| compound | symmetry | case | functional | remark | result |
|---|---|---|---|---|---|
| MgCd4S3Te2 | I-4m2 | - | DFT-PBEsol | - | Hill shear modulus 14.66 GPa; isotropic Young's modulus in the Voigt–Reuss–Hill (VRH) scheme 40.12 GPa; c11 78.56 GPa; c12 31.23 GPa; c13 44.44 GPa |
| Ba-Ca-Cu-Al compound BaCaCuAl | R3m | - | DFT-r2SCAN | - | density of states within about 0.4 eV of the Fermi energy 0.866 states/eV per atom |
| Hf-Co-Zn compound Hf3Co2Zn3 | P-62m | - | MACE-MPA-0 (machine-learned potential) | without LO-TO splitting | maximum zone-center phonon frequency (no LO-TO splitting) 188 1/cm |
| strontium silver zirconium sulfide Sr2Ag2ZrS5 | C2/m | - | DFT-PBEsol | without LO-TO splitting | maximum zone-center phonon frequency (no LO-TO splitting) 335 1/cm |
| Ta2NbCN2 | P3m1 | - | optB88-vdW | - | calculated electronic band gap 0.00 eV |
| Ca4Pd2Au | R-3m | (0001) surface, 8.1 Å film | r²SCAN+SOC | - | calculated electronic band gap 0.00 eV |
| (110)-oriented SrHN surface | I4mm | d_slab = 7.9 Å | DFT-HSE06 | doubtful: the cell's symmetry or starting geometry may have kept it from a lower structure | surface energy γ 0.21 J m-2 |
| Sr-Pt-Zn compound Sr2PtZn | P21/m | (010) facet, d_slab = 6.6 Å | r²SCAN+SOC | doubtful: it includes the strain energy of another functional's geometry | surface energy γ 0.69 J m-2 |
| barium strontium copper oxide BaSrCu2O3 | P-1 | - | DFT-r2SCAN | - | effective mass of electrons 0.85 m₀ |
| strontium manganese iron oxide Sr3MnFeO7 | I4mm | - | DFT-r2SCAN | doubtful | spin polarisation in the vicinity of the Fermi level 47.79 % |
| LiAgAlGaS4 | I-4 | - | PET-OMAD-S+D3(BJ) (machine-learned potential) | - | Hill shear modulus 20.31 GPa; isotropic Young's modulus in the Voigt–Reuss–Hill (VRH) scheme 54.87 GPa; c11 79.92 GPa; c12 51.31 GPa; c13 53.55 GPa; c33 75.52 GPa |
| GeSi7C7Sn | R3m | - | GFN1-xTB (tight binding) | - | density of states within about 0.4 eV of the Fermi energy 0.063 states/eV per atom |
| Ti-W-Al compound Ti3WAl2 | P4/mmm | - | optB88-vdW | - | density of states within about 0.4 eV of the Fermi energy 0.755 states/eV per atom |
| NbTiS2Se2 | C2/m | - | r²SCAN+rVV10 | - | calculated electronic band gap 0.00 eV |
| Y-Au-Al-Sn compound Y2Au3Al4Sn | C222 | mercury atom occupying an aluminum lattice site (site 1 of 3), 1 out of 12 | BEEF-vdW | - | density of states within about 0.4 eV of the Fermi energy 0.365 states/eV per atom |
| Tl4SSe | C2/m | - | DFT-r2SCAN | - | heat of formation -0.43 eV atom⁻¹ |
| (010)-oriented SrLaAuSTe2 surface | Cmcm | d_slab = 21.6 Å | HISS+SOC | - | calculated direct band gap 1.413 eV |
| niobium tungsten aluminum nitride NbW3Al2N6 | R3 | - | PBEsol+DMFT | - | largest paramagnetic-state d-shell local moment at long times 0.000 μ_B; largest unscreened (instantaneous) d-shell local moment 1.553 μ_B |
| calcium yttrium aluminum silicide CaYAl2Si2 | C2/m | - | SevenNet-0 (machine-learned potential) | - | mean atomic volume 21.3 A^3/atom |
| In3Al2B3P8 | P222 | - | DFT-PBEsol | - | heat of formation -0.10 eV atom⁻¹ |
| FrCuO | Cmcm | (100) surface, 12.2 Å film | HISS+SOC | - | calculated electronic band gap 2.04 eV |
| barium copper chromium arsenide BaCuCrAs2 | I-4m2 | - | DFT (LDA) | - | density of states within about 0.4 eV of the Fermi energy 0.466 states/eV per atom; spin polarisation in the vicinity of the Fermi level 81.16 %; largest on-site spin moment 3.095 μ_B |
| Ga4Al4As6BiSb | Pm | - | DFT-PBEsol | - | calculated electronic band gap 0.00 eV |
| Y3Sc3P2As3Sb | Cm | - | HISS+SOC | - | mean atomic volume 22.8 A^3/atom |